DFT results

GaB3NPAs2 (Cm, #8) by PET-OMAD-S+D3(BJ) (machine-learned potential) -> bulk modulus B 159 GPa
Cd3PbTe4 (Pm-3m, #221) by DFT (PBEsol) -> bulk modulus B 53 GPa